DFT results

Compound; Symmetry; Functional; ΔE_mix vs. C2/m Y₂Si₂O₇ and C2/m Lu₂Si₂O₇ [meV/atom]
YLuSi2O7; C2; mBEEF; -0.577